Computed values

Formula; Space group; System; Theory; Remark; Total magnetization of the cell [Bohr magnetons]; Largest local spin magnetic moment μ_spin [Bohr magnetons]
MgCd3Po4; I-42m; In substituting for Mg, 1 in 4; DFT (PBEsol); doubtful; 0.459; 0.066
orthorhombic Cs₃Ag₂Cl₃Br₂; Fmmm, No. 69; selenium atom occupying a chlorine lattice site (SeCl) (next to 6 Cs), 1 of 9 replaced; DFT (LDA); doubtful; 0.000; 0.000
monoclinic LN (LiNbO₃); Pm, No. 6; phosphorus atom occupying an oxygen lattice site (PO) (2-fold site), 1 of 18 replaced; DFT (PBEsol); -; 1; 0.300
InGaBAs3; P1; Fe substituting for Ga (site 2 of 2), 1 in 4; r2SCAN+rVV10; doubtful: the moment doesn't fit the electron count, so bands are partly filled on this k-mesh; 3.222; 2.948
monoclinic Tl₂ZrBr₆; C2/m, No. 12; lead atom occupying a thallium lattice site (PbTl), 1 of 8 replaced; MS1; -; 0.999; 0.588
Ba4SrAu2O8; I4/mmm; neutral Sr interstitial, 30-atom cell; r2SCAN+D4; -; 1.925; 0.434
Li6AsSb; P-6m2; neutral Li vacancy (next to 3 Sb), 24-atom cell; hybrid DFT (HSE06); doubtful; 0.000; 0.000
spinel GeCu2O4; I41/amd; Cl substituting for O, 1 in 16; PBEsol+U; doubtful: the moment doesn't fit the electron count, so bands are partly filled on this k-mesh; 1.167; 0.665
rhombohedral ordered In₀.₄Al₀.₆N; R3m, No. 160; neutral missing nitrogen atom (VN) (site 4 of 5), 40-atom simulation cell; DFT (LDA); doubtful; 0.466; 0.061
trigonal K₂NaAg₃C₆N₆; P3̄1m, No. 162; boron atom occupying a carbon lattice site (BC), 1 of 12 replaced; DFT (r2SCAN); -; 1; 0.092
monoclinic Ga₆AlN₇; Cm, No. 8; neutral interstitial nitrogen (Nᵢ), 28-atom simulation cell; r2SCAN+D3(BJ); -; 1; 0.384
triclinic Sr₄Hf₃TiO₁₂; P1̄, No. 2; fluorine atom occupying an oxygen lattice site (FO) (site 5 of 6), 1 of 24 replaced; hybrid DFT (HSE06); doubtful; 0.500; 0.341